First-principles data

- a free-standing (100) film of 6 cation layers cut from β (C2/m) Ga2O3, indexed on a 12.2 × 3.0 × 5.8 Å cell, 2×1 cell, bare, doped with 1 Sn for Ga and 1 N for O per 35 Å² cell, dopants in the second cation layer: r2SCAN+rVV10 (remark: not checked against measurements) solution energy (taking up rutile SnO2 and NH3 and giving off β-Ga2O3 and H2O) 1.867 eV per Sn, change in the vacuum level difference across the slab relative to the undoped slab (surface closer to the dopants minus surface farther away) -0.22 eV